| formula | case | functional | remark | thermochemical reaction threshold ΔE(0 K) [eV] |
|---|---|---|---|---|
| the gas-phase ion-pair formation e⁻ + Ge(OH)(iPr-amd) → Ge(OH)⁺ + iPr-amd⁻ + e⁻ | iPr-amd: N,N'-diisopropylacetamidinato | ωB97M-V//ωB97X-D3(BJ) | not checked against measurements | 8.59 |